Calculated properties

C (Fd-3m), O on C's site next to Sn on C's site, charge -1, spin 1/2, about C1 symmetry, nucleus: C with 4 C at 1.52 to 1.55 Å, 2.28 Å from the atom with the most spin by DD-PBE0 on HSE06 geometries → isotropic ¹³C hyperfine coupling a 53.6 MHz, axial ¹³C hyperfine coupling b (A∥ = a + 2b) 4.94 MHz, net spin on the atom (in its Voronoi cell) 0.045 electrons
4H-silicon carbide, Cd_Si, 4H polytype, charge -1, spin 1/2, on the hexagonal site of Si, about C1 symmetry, nucleus: C with 4 Si at 1.87 to 1.89 Å, 2.87 Å from the atom with the most spin, mean of 2 alike by PBEsol on HSE06 geometries → isotropic ¹³C hyperfine coupling a 6.68 MHz, axial ¹³C hyperfine coupling b (A∥ = a + 2b) 3.41 MHz, net spin on the atom (in its Voronoi cell) 0.032 electrons